Task: estimate the r²SCAN+rVV10 result for Pu$_{2}$RbBr$_{7}$ in Cmmm.
Answer: mean electron effective mass 6.10 m_e

Q: What does r2SCAN give for orthorhombic lanthanum rhodium oxide?
A: The mean electron effective mass is 2.20 m_e.

Task: estimate the r²SCAN+rVV10 result for C$_{13}$H$_{18}$N$_{2}$O$_{6}$ in P$\bar{1}$.
Answer: mean electron effective mass 4.70 m_e

Q: What does r2SCAN give for Sr$_{3}$O$_{6}$As in Cmc2$_{1}$?
A: The mean electron effective mass is 5.80 m_e.

Q: What does r²SCAN+rVV10 give for Tl2CuRhBr6 in Fm-3m?
A: The mean electron effective mass is 0.34 m_e.

Task: estimate the r²SCAN+rVV10 result for Mg$_{2}$BaAs$_{2}$ in Pnma.
Answer: mean electron effective mass 0.47 m_e

Task: estimate the r²SCAN+rVV10 result for LaTlGeS$_{4}$ in P2$_{1}$/m.
Answer: mean electron effective mass 0.69 m_e

Q: What does r2SCAN give for Zn4FeSe5 in Cm?
A: The mean electron effective mass is 9.70 m_e.

Task: estimate the r²SCAN+rVV10 result for tachyhydrite (CaMg$_{2}$Cl$_{6}$·12H$_{2}$O).
Answer: mean electron effective mass 0.46 m_e

Q: What does r²SCAN+rVV10 give for Sr2SnBiP in P21/m?
A: The mean electron effective mass is 0.16 m_e.

Task: estimate the r2SCAN result for alamosite (lead(II) metasilicate).
Answer: mean electron effective mass 1.10 m_e

Q: What does r2SCAN give for Nb$_{7}$Li$_{3}$O$_{19}$ in P6$_{3}$/m?
A: The mean electron effective mass is 0.85 m_e.

Q: What does r²SCAN+rVV10 give for TcRb$_{2}$IBr$_{5}$ in I4mm?
A: The mean electron effective mass is 2.10 m_e.

Q: What does r²SCAN+U give for Cu2NiMn3(PO4)6 in P1?
A: The mean electron effective mass is 16.00 m_e.

Q: What does r2SCAN give for K2Cu(CO3)2 in Fdd2?
A: The mean electron effective mass is 15.00 m_e.

Task: estimate the r2SCAN result for Na3PuS4 in P2/c.
Answer: mean electron effective mass 3.70 m_e

Q: What does r2SCAN give for PtAuTeO6 in C2/c?
A: The mean electron effective mass is 1.70 m_e.

Task: estimate the r2SCAN result for Y$_{2}$Ba$_{2}$Ge$_{4}$O$_{13}$ in C2/c.
Answer: mean electron effective mass 0.45 m_e

Q: What does r2SCAN give for NbLa$_{2}$CaO$_{6}$ in R$\bar{3}$?
A: The mean electron effective mass is 4.70 m_e.

Task: estimate the r²SCAN+rVV10 result for SrSnSe2 in Pmc21.
Answer: mean electron effective mass 0.22 m_e

Q: What does r²SCAN+rVV10 give for PtTiS4 in P2/m?
A: The mean electron effective mass is 0.80 m_e.

Task: estimate the r²SCAN+rVV10 result for Rb$_{6}$H$_{5}$Cl in C2/m.
Answer: mean electron effective mass 0.86 m_e

Task: estimate the r2SCAN result for OsMgSrO$_{6}$ in P312.
Answer: mean electron effective mass 1.20 m_e

Task: estimate the r²SCAN+rVV10 result for C5H7N2O3PZn in P21/c.
Answer: mean electron effective mass 4.60 m_e

Q: What does r²SCAN+rVV10 give for CuCsS$_{6}$ in P$\bar{1}$?
A: The mean electron effective mass is 1.10 m_e.

Q: What does r²SCAN+U give for CaCrO(AsO4) in C2/c?
A: The mean electron effective mass is 2.00 m_e.

Task: estimate the r²SCAN+rVV10 result for tetradymite (Bi$_{14}$Te$_{13}$S$_{8}$) in R$\bar{3}$.
Answer: mean electron effective mass 0.16 m_e

Task: estimate the r2SCAN result for LiP$_{4}$N$_{7}$ in C2/c.
Answer: mean electron effective mass 0.75 m_e

Task: estimate the r²SCAN+U result for CsTiVF6 in Imma.
Answer: mean electron effective mass 6.60 m_e

Task: estimate the r²SCAN+rVV10 result for CsAlBr4 in Pnma.
Answer: mean electron effective mass 0.39 m_e

Task: estimate the r²SCAN+rVV10 result for AuAg$_{2}$RbS$_{2}$ in C2/m.
Answer: mean electron effective mass 0.47 m_e

Task: estimate the r²SCAN+U result for UGa$_{2}$Br$_{6}$ in P2$_{1}$/c.
Answer: mean electron effective mass 35.00 m_e